Simulation summary

Within PBEsol ΔSCF on r2SCAN+rVV10 geometries, a surface Ta atom (bonded to H and 10 Ta; level with the adsorbate-free surface's top heavy atom; one of 2 alike) beside reacted GaEt3 (split into C2H5Ga (on Ta), C2H5 (on Ta), C2H4 (on Ta) and H (on Ta)) on bare Ta(110) (coverage 0.81 per nm²) (remark: its lab check passed, but had no case like this; other products may be lower) is found to have a core-level Ta 4f7/2 binding energy (from the Fermi level, calibrated to one measured line) of 21.98 eV and a core-level Ta 4f7/2 binding-energy shift (relative to the substrate's own line) of 0.41 eV.
A surface Ta atom (bonded to H and 5 N; 0.7 Å below the adsorbate-free surface's top heavy atom; one of 2 alike) beside intact adsorbed B2H6 on bare, distorted (100) surface of cubic TaN (surface concentration Γ = 0.65 nm⁻²) was studied in RPBE ΔSCF on r2SCAN+rVV10 geometries (remark: its lab check passed, but had no case like this; the thin slab distorts; the surface is metastable, as it has a lower form; the slab is probably too thin, so it may be 0.4 eV off; its calibration, in a metal, may not carry over; at best metastable, as a reacted form is lower), where its core-level Ta 4f7/2 binding energy (from the Fermi level, calibrated to one measured line) equals 23.72 eV.